Computed values

the gas-phase reaction Ba(nacnac)2 → Ba(nacnac) + nacnac, nacnac: N,N'-dimethyl-2,4-pentanediiminato | a collision-limit estimate on ωB97M(2)//PBE0-D3(BJ) (remark: not checked against measurements) | log10 of an upper bound on the high-pressure rate constant in s⁻¹ (200 °C): -20.0 | log10 of an upper bound on the high-pressure rate constant in s⁻¹ (300 °C): -13.0 | log10 of an upper bound on the high-pressure rate constant in s⁻¹ (400 °C): -8.0
interstitial O in amorphous Ga-Zn oxide (Ga:Zn = 5:1), at a site where it rests at charge 0 as a peroxide ion, with O bonded to Ga at 1.93 Å, Ga at 1.95 Å, and O bonded to Ga at 2.02 Å, Ga at 2.04 Å, Fermi level at the conduction band minimum, against ½O2 | HSE06 (relaxed in HSE06) (remark: a learned potential made the glass; not checked against measurements, and a related check on crystals missed; one site in one model; includes a lasting rearrangement of the glass) | formation energy (charge 0): 0.92 eV | formation energy (charge -1): -0.57 eV | formation energy (charge -2): -2.62 eV
amorphous HfO2 surface with OH at an areal density of 6.7 nm⁻², C atom (bonded to 3 H and N; one of 4 alike) of intact adsorbed SiMe2(NMe2)2, coverage = 0.84/nm2 | r2SCAN ΔSCF on r2SCAN+rVV10 geometries (remark: its lab check passed, but had no case like this; one small patch, and a learned potential made the glass) | core-level C 1s binding energy (from the vacuum level of the adsorbate-free surface, calibrated to one measured line): 289.93 eV
amorphous SiO2 with 4.1 OH per nm², reaction O-H* + Ru(EtCp)2 → O-Ru(EtCp)* + EtCpH (Ru(EtCp)2 = bis(ethylcyclopentadienyl)ruthenium) at a full inhibitor layer of CF3COOH (bound by CF3COOH + OH* → C2O2F3* + H2O; 3.4 per nm²), less one molecule per cell,, 1.45 nm² cell, gas at 10 Pa | transition-state theory on optB88-vdW//r2SCAN+rVV10 (remark: not checked against measurements; an unconfirmed saddle; one patch of a glass that a learned potential made; the slab has a lower form; with estimated vibrations) | Arrhenius activation energy of the reaction from the adsorbed state (250 °C): 2.46 eV | log10 of the rate constant of the reaction from the adsorbed state in s⁻¹ (250 °C): -12.7 | log10 of the reverse rate constant in s⁻¹ (250 °C): 6.5 | log10 of the reaction probability per collision (250 °C): -21.0
an isolated pair of neutral Ni and Au atoms, lowest electronic state found, relative to the separate atoms | scalar-relativistic r2SCAN (remark: not checked against measurements) | interaction energy (0.35 Å apart): 7800.0 eV | interaction energy (0.4 Å apart): 5296.3 eV | interaction energy (0.45 Å apart): 3725.7 eV | interaction energy (0.5 Å apart): 2684.0 eV | interaction energy (0.6 Å apart): 1421.7 eV | interaction energy (0.7 Å apart): 775.7 eV
dissociation of adsorbed CH3O into adsorbed CH3 and O on the Si/Ti-terminated Ti5Si3(0001) surface | RPBE//rev-vdW-DF2 (remark: its magnetic state may differ from rev-vdW-DF2's; the program warned about an electronic state) | activation barrier from the adsorbed reactant: 0.97 eV
surface step BH2OC(CH3)(CHC(CH3)(O))* → BHOC(CH3)(CHC(CH3)(O))* + H* on the Mo(321) surface | rev-vdW-DF2 (remark: not checked against measurements) | reaction energy (each species adsorbed separately): -0.59 eV
ligand exchange reaction [La(H2O)9]³⁺ + C2H4NO2⁻ → [La(C2H4NO2)(H2O)8]²⁺ + H2O in water, ligand, in any protonation state: glycinate | ωB97M-V/SMD//B3LYP-D4 with 12 explicit outer waters (remark: this method missed its lab check; the method's mean absolute error on like measurements is 1.8 log units) | log10 of the binding constant at 25 °C: 2.5 | standard Gibbs energy of reaction at 25 °C: -14.3 kJ/mol